Simulation summary

* β-Si3N4(0001) with surface group densities of 6.0 nm⁻² (OH) and 6.0 nm⁻² (NH), reaction O-H* + Mo(MeCp)(CO)2(NO) → O-Mo(CO)2(NO)* + MeCpH (Mo(MeCp)(CO)2(NO) = dicarbonyl(methylcyclopentadienyl)(nitrosyl)molybdenum), 1.50 nm² cell: HSE06-D3(BJ)//r2SCAN+rVV10 (remark: r2SCAN+rVV10 missed its lab check on barriers; a higher saddle may lie on the way; an unconfirmed saddle; the slab has a lower form) activation barrier (from the adsorbed state) 1.60 eV, transition-state energy (relative to the separated reactants) 0.77 eV
* unimolecular decomposition of MoO2H2(g) to MoO2H(g) and H(g): r2SCAN-D4//ωB97X-D3(BJ) (remark: not checked against measurements) bond dissociation energy at 0 K 2.99 eV
* the gas-phase reaction La(iBu)3 → LaH(iBu)2 + Me2C=CH2: transition-state theory on PBE0-D3(BJ) (remark: not checked against measurements; the saddle lies below the separated products) log10 of the high-pressure rate constant in s⁻¹ (200 °C) 5.3, log10 of the high-pressure rate constant in s⁻¹ (300 °C) 6.8, log10 of the high-pressure rate constant in s⁻¹ (400 °C) 7.9
* amorphous In-Ga-Zn oxide (In:Ga:Zn = 10:1:1), O atom (bonded to 2 In and 2 Zn at 1.89 to 2.23 Å), defect-free, quenched sample 3: HSE06 on r2SCAN geometries (remark: such values missed their lab check; a learned potential made the glass) quadrupole coupling C_Q of ¹⁷O -1.20 MHz
* gaseous Co(SiH3)(CO)2, name: dicarbonyl(silyl)cobalt: CCSD(T)//ωB97X-D3(BJ) (remark: not checked against measurements; spin-contaminated) anion vertical detachment energy 2.69 eV
* RuTi [Pm-3m], Al on Ru's site: optB86b-vdW on r2SCAN geometries (remark: not checked against measurements) solution energy (against bulk Al and bulk Ru) 0.98 eV
* baddeleyite-type hafnium oxide, oxygen vacancy, charge -2, spin 1, on the O site with 4 Hf at a mean 2.20 Å, about C1 symmetry, nucleus: Hf with 7 O at 2.06 to 2.24 Å, 3.42 Å from the atom with the most spin: HSE06 (remark: hardly checked against measurements for such a metal; the ground state is unsure; the orbital term is left out, and may be large; the isotropic part lacks core polarization) isotropic ¹⁷⁷Hf hyperfine coupling a 11.4 MHz, axial ¹⁷⁷Hf hyperfine coupling b (A∥ = a + 2b) -0.42 MHz
* 5-atom W nanocluster on the hydroxylated α-Al2O3(0001) surface carrying 15.3 bridging OH per nm², lowest form found, unreacted with the surface: r2SCAN+rVV10 (remark: this method missed its lab check; rests on an intact structure that is metastable against reacting with the surface) binding energy per atom against isolated adatoms (positive if bound) 3.65 eV, energy per atom relative to the bulk metal 3.79 eV, binding energy per atom against free atoms (positive if bound) 4.56 eV, energy to split into adsorbed clusters of 3 and 2 atoms 6.62 eV
* bare (110) face of GaAs, O atom (bonded to 3 Ga of the surface) of reacted O3 (split into O2 (on As and Ga) and O (on Ga)), coverage 0.74 per nm²: HSE06 ΔSCF on r2SCAN+rVV10 geometries (remark: not checked against measurements; other products may be lower) core-level O 1s binding-energy shift (relative to O bonded to O in gaseous O3) -6.35 eV
* the reaction SiH3SiH2* → SiH3* + SiH2* on Cu(111): harmonic transition-state theory on r2SCAN+rVV10//rev-vdW-DF2 (remark: the same calculation in rev-vdW-DF2 missed its lab check on barriers) log10 of the forward rate constant in s⁻¹ (200 °C) 11.0, log10 of the forward rate constant in s⁻¹ (300 °C) 11.4, log10 of the forward rate constant in s⁻¹ (400 °C) 11.6, log10 of the backward rate constant in s⁻¹ (300 °C, per site at unit coverages) 11.0
* (111) intrinsic stacking fault in a random fcc Cu0.917Ag0.083 alloy, without segregation: RPBE on r2SCAN geometries (remark: the same calculation in r2SCAN missed its lab check) fault energy 34.2 mJ/m²
* gaseous AlCl(NH2), name: amidochloroaluminium: binary-encounter-Bethe (BEB) theory on Hartree-Fock orbitals with an ωB97M-V threshold (remark: not checked against measurements) electron-impact ionization rate coefficient (Maxwellian electrons, kT = 2 eV) 4.2e-16 m³/s, electron-impact ionization rate coefficient (Maxwellian electrons, kT = 3 eV) 2.7e-15 m³/s, electron-impact ionization rate coefficient (Maxwellian electrons, kT = 5 eV) 1.5e-14 m³/s, electron-impact ionization rate coefficient (Maxwellian electrons, kT = 10 eV) 6.9e-14 m³/s
* tantalum carbide [Fm-3m], copper hopping between interstitial positions: HSE06 on r2SCAN geometries (remark: not checked against measurements; a hybrid on so coarse a k-mesh is unreliable in a metal) migration barrier (in all three dimensions) 2.45 eV
* gas-phase dissociative ionization e⁻ + SiMe2Cl → SiMe2 + Cl⁺ + 2 e⁻: ωB97M-V//ωB97X-D3(BJ) (remark: not checked against measurements) thermochemical threshold energy at 0 K 16.68 eV
* electron-impact fragmentation of MoClBr4 gas into the cation MoClBr3⁺ and the atomic anion Br⁻: r2SCAN-D4//ωB97X-D3(BJ) (remark: not checked against measurements) thermochemical threshold energy at 0 K 6.41 eV
* N-doped amorphous Ga-Zn-O (one N_O, Ga:Zn = 1:2), at an O site originally bonded to Ga at 1.83 Å, Ga at 1.85 Å, Zn at 1.99 Å: DD-PBE0 (remark: a learned potential made the glass; not checked against measurements, and a related check on crystals missed; a single hole may be bound too weakly; one site in one model) transition level below conduction band (+1/0) 2.09 eV, transition level below conduction band (0/-1) 2.03 eV, transition level above valence band (+1/0) 1.88 eV, transition level above valence band (0/-1) 1.94 eV
* Si(001)-(2×1):H surface (termination intact outside the sites involved), band of the antisymmetric Sn-H stretch of SnH3 bonded to Ge (2 modes per cell) at the reacting site after the step SnH4(g) → SnH3* + H* (at the two atoms of one dimer (bare Ge and bare Ge)), 2.4 nm² cell: rev-vdW-DF2 (remark: the product may have lower forms) mean length of the stretching bonds 1.725 Å
* amorphous oxide of In and Zn in the atomic ratio 1:2, O atom (bonded to 2 In and 2 Zn; 2.87 Å from the defect) at interstitial H (charge -1; as H on metal; nearest metals Zn at 1.6 Å, Zn at 1.8 Å, Zn at 2.3 Å, Zn at 3.1 Å and In at 3.3 Å): LAK on r2SCAN geometries (remark: such values missed their lab check; a learned potential made the glass; usually not the lowest form at this charge; includes a lasting rearrangement of the glass) quadrupole coupling C_Q of ¹⁷O 3.66 MHz
* ZrSiO4 [I41/amd], vacancy of O, charge +2: r2SCAN Bader charge of O (one atom 4.3 Å from the defect's centre) -1.45 e
* elementary step Ir(CH2CCH2)(CO)3* + * → Ir(CO)3* + CH2CCH2* on Ir(111): harmonic transition-state theory on optB88-vdW//rev-vdW-DF2 (remark: the same calculation in rev-vdW-DF2 missed its lab check on barriers; a lower path, on which other bonds change too, may exist) log10 of the forward rate constant in s⁻¹ (200 °C) 4.0, log10 of the forward rate constant in s⁻¹ (300 °C) 5.6, log10 of the forward rate constant in s⁻¹ (400 °C) 6.8, log10 of the backward rate constant in s⁻¹ (300 °C, per site at unit coverages) 3.2
* cyclic CCCH2CH2CCCH2CH adsorbed on the Ru(0001) surface: r2SCAN+rVV10//rev-vdW-DF2 (remark: the same calculation in rev-vdW-DF2 missed its lab check) formation energy (against CH4(g) and H2(g)) 7.96 eV
* Sc2RuIn [P4/mmm], averaged over orientations, single crystal with fully diffuse surfaces: r2SCAN + SOC + a Boltzmann size-effect model (remark: not checked against measurements; its bulk resistivity comes from a calculation that missed its lab check) thin-film resistivity at 295 K (5 nm thick) 37.2 μΩ cm, thin-film resistivity at 295 K (10 nm thick) 26.4 μΩ cm, thin-film resistivity at 295 K (20 nm thick) 20.8 μΩ cm, thin-film resistivity at 295 K (50 nm thick) 17.4 μΩ cm
* interstitial H in a-InGaZnO4 at a reduced density of 5.53 g/cm³, mean over sites, Fermi level at the conduction band minimum, against ½H2: HSE06 (relaxed in HSE06) (remark: a learned potential made the glass; not checked against measurements; some of its traps are shallow in r2SCAN, and may ionise in a larger cell) formation energy (charge -1) 0.29 eV
* (01-12) surface of α-AlF3 at its pentacoordinate site, ligand transfer F* + BBr3 → Br* + BFBr2, which hands Br to a top Al atom (originally bonded to 5 F), 1.92 nm² cell: r2SCAN+rVV10 (remark: this method missed its lab check on barriers; a lower path may exist; the ligand ends on another atom) overall barrier (largest rise from any state to a later one, desorption included) 1.04 eV